Simulation summary

Crystal & System & Method & Remark & d(E_T − E_V)/dp, +3/0 level [meV/GPa] & Pressure coefficient of E_C − ε(+3/0) [meV/GPa] \\
\hline
rhombohedral perovskite LAO & N_O defect, energetically preferred configuration in each charge state & DD-r2SCAN & rough, as the host's stress is far from linear; not checked against measurements & -23 & 15 \\